Crystal & Symmetry & Theory & Result \\
\hline
Ra$_{2}$SmReO$_{6}$ & No. 225 & r2SCAN meta-GGA & Re spin moment magnitude (with SOC, without 4f moments) 0.85 μB \\
DyScSb & No. 129 & r²SCAN+rVV10 & Sc spin moment magnitude (with SOC, without 4f moments) 0.29 μB; total spin magnetization (SOC included, 4f moments excluded) 0.38 μB per formula unit \\
Rb2Nd2PaSe6 & C2/m & r²SCAN+rVV10 & Pa spin moment magnitude (with SOC, without 4f moments) 0.95 μB; total spin magnetization (SOC included, 4f moments excluded) 0.94 μB per formula unit \\
K$_{2}$Nd$_{2}$PaSe$_{6}$ & No. 12 & r²SCAN+rVV10 & Pa spin moment magnitude (with SOC, without 4f moments) 0.93 μB; total spin magnetization (SOC included, 4f moments excluded) 0.95 μB per formula unit \\
doubly ordered perovskite NaHoNiWO$_{6}$ & - & r²SCAN+U & Ni spin moment magnitude (with SOC, without 4f moments) 1.71 μB \\
Ba2PrWO6 & C2/m & r²SCAN+U & W spin moment magnitude (with SOC, without 4f moments) 0.40 μB \\
SmTl & No. 123 & r2SCAN meta-GGA & Sm spin moment magnitude (with SOC, without 4f moments) 0.19 μB \\
Cs2Tm2US6 & C2/m, #12 & r²SCAN+rVV10 & U spin moment magnitude (with SOC, without 4f moments) 1.80 μB \\